Calculated properties

amorphous Ge25Se46S29 by r2SCAN+rVV10 (remark: a learned potential made the glass) => specific mass 3.54 g/cc
a-Ti$_{0.56}$Ta$_{0.37}$Lu$_{0.07}$O$_{2.15}$ by r2SCAN+rVV10 (remark: a learned potential made the glass; this method failed its lab check; its conductivities tend to be low) => κ$_{AF}$ at room temperature 0.832 W m⁻¹ K⁻¹, thermal diffusivity D at room temperature 0.343 mm²/s
amorphous Al43Na29Si28 oxide by r2SCAN+rVV10 (remark: a learned potential made the glass) => electronic dielectric constant 2.35, relative permittivity ε$_r$ (static) 6.91
a-Zn$_{0.56}$Ga$_{0.26}$Sn$_{0.18}$O$_{1.31}$ by r2SCAN+rVV10 (remark: a learned potential made the glass; this method failed its lab check; its conductivities tend to be low) => κ$_{AF}$ at room temperature 0.836 W m⁻¹ K⁻¹, thermal diffusivity D at room temperature 0.309 mm²/s
a-SiMgO$_x$N$_y$ (Si:Mg = 87:13, O:N = 57:43) by r2SCAN+rVV10 (remark: a learned potential made the glass; this method failed its lab check; its conductivities tend to be low) => thermal conductivity (Allen-Feldman, 100 K) 0.460 W m⁻¹ K⁻¹, thermal conductivity (Allen-Feldman, 150 K) 0.705 W m⁻¹ K⁻¹, thermal conductivity (Allen-Feldman, 200 K) 0.886 W m⁻¹ K⁻¹, thermal conductivity (Allen-Feldman, 250 K) 1.02 W m⁻¹ K⁻¹, thermal conductivity (Allen-Feldman, 400 K) 1.26 W m⁻¹ K⁻¹, thermal conductivity (Allen-Feldman, 500 K) 1.34 W m⁻¹ K⁻¹
Cu$_{0.67}$Co$_{0.22}$P$_{0.11}$ metallic glass by r2SCAN (remark: a learned potential made the glass; the alloy has partly unmixed; some cells are partly ordered) => specific mass 8.42 g/cc
a-Sb$_{0.26}$Se$_{0.74}$ by r2SCAN+rVV10 (remark: a learned potential made the glass) => constant-volume specific heat (harmonic approximation, 100 K) 0.211 J/(g K), constant-volume specific heat (harmonic approximation, 150 K) 0.242 J/(g K), constant-volume specific heat (harmonic approximation, 200 K) 0.255 J/(g K), constant-volume specific heat (harmonic approximation, 250 K) 0.263 J/(g K), constant-volume specific heat (harmonic approximation, 300 K) 0.267 J/(g K), constant-volume specific heat (harmonic approximation, 400 K) 0.271 J/(g K)
a-HfAlO$_x$N$_y$ (Hf:Al = 85:15, O:N = 78:22) by r2SCAN+rVV10 (remark: a learned potential made the glass) => Cahill-Pohl minimum thermal conductivity at room temperature 0.95 W m⁻¹ K⁻¹, Cahill-Pohl minimum thermal conductivity at high temperature 1.1 W m⁻¹ K⁻¹, P-wave velocity V$_P$ 4.97 km s⁻¹, v$_T$ 2.61 km s⁻¹
amorphous C58H37Si5 at 2.459 g/cm³ by r2SCAN+rVV10 (remark: a learned potential made the glass) => Young's modulus 291.658 GPa, mean coordination number (MCN) 3.732, bond length (mean) 1.578 Å, formation energy 0.283 eV/atom, hydrostatic pressure 19.450 GPa
Al$_{0.88}$Y$_{0.064}$Ni$_{0.056}$ metallic glass by r2SCAN (remark: a learned potential made the glass; this method failed its lab check) => κ$_{tot}$(300 K) 13.2 W m⁻¹ K⁻¹, thermal conductivity due to electrons at room temperature 12.4 W m⁻¹ K⁻¹, vibrational thermal conductivity κ$_{vib}$ (300 K) 0.78 W m⁻¹ K⁻¹
Co$_{0.87}$Zr$_{0.07}$B$_{0.06}$ metallic glass by r2SCAN (remark: a learned potential made the glass; some cells are partly ordered) => constant-volume specific heat (harmonic approximation, 100 K) 0.230 J/(g K), constant-volume specific heat (harmonic approximation, 150 K) 0.309 J/(g K), constant-volume specific heat (harmonic approximation, 200 K) 0.351 J/(g K), constant-volume specific heat (harmonic approximation, 250 K) 0.375 J/(g K), constant-volume specific heat (harmonic approximation, 300 K) 0.389 J/(g K), constant-volume specific heat (harmonic approximation, 400 K) 0.405 J/(g K)
a-B-H-N (30 at.% H and 7 at.% N, balance B, density 1.746 g/cm³) by r2SCAN+rVV10 (remark: a learned potential made the glass; this method failed its lab check; its conductivities tend to be low) => thermal conductivity (Allen-Feldman, 100 K) 0.285 W m⁻¹ K⁻¹, thermal conductivity (Allen-Feldman, 150 K) 0.430 W m⁻¹ K⁻¹, thermal conductivity (Allen-Feldman, 200 K) 0.557 W m⁻¹ K⁻¹, thermal conductivity (Allen-Feldman, 250 K) 0.664 W m⁻¹ K⁻¹, thermal conductivity (Allen-Feldman, 400 K) 0.876 W m⁻¹ K⁻¹, thermal conductivity (Allen-Feldman, 500 K) 0.954 W m⁻¹ K⁻¹
a-SiSrO$_x$N$_y$ (Si:Sr = 83:17, O:N = 24:76) by r2SCAN with HSE06's shift (remark: a learned potential made the glass) => calculated E$_g$ (Tauc) 4.681 eV, refractive index at 633 nm 1.924
a-Si$_{0.16}$Sb$_{0.2}$Se$_{0.64}$ by r2SCAN+rVV10 (remark: a learned potential made the glass; its conductivities tend to be high) => Cahill-Pohl minimum thermal conductivity at room temperature 0.26 W m⁻¹ K⁻¹, Cahill-Pohl minimum thermal conductivity at high temperature 0.26 W m⁻¹ K⁻¹, P-wave velocity V$_P$ 2.24 km s⁻¹, v$_T$ 1.20 km s⁻¹
amorphous Fe58B22Ga20 by r2SCAN (remark: a learned potential made the glass) => gravimetric density 7.285 g/cc, mean coordination number (MCN) 11.645, bond length (mean) 2.476 Å, formation energy 0.011 eV/atom
a-In$_{0.38}$Sn$_{0.36}$Zn$_{0.26}$O$_{1.55}$ by r2SCAN+rVV10 (remark: a learned potential made the glass) => ⟨Z*⟩ of In 3.29 e, ⟨Z*⟩ of O -2.10 e, ⟨Z*⟩ of Sn 4.01 e, ⟨Z*⟩ of Zn 2.18 e